In5P4Sb (I-4) by GFN1-xTB (tight binding) (remark: without LO-TO splitting) => maximum zone-center phonon frequency (no LO-TO splitting) 345 1/cm
Zn4SSe3 (P3m1) by PBEsol (remark: without LO-TO splitting) => maximum zone-center phonon frequency (no LO-TO splitting) 314 1/cm